{"formula": "SnSi3Ge4", "sg": "Cm", "case": "Cm order with 38% unlike pairs", "xc": "CHGNet 0.3.0 (machine-learned potential)", "energy relative to the Cm order with 33% unlike pairs [meV/atom]": -0.931}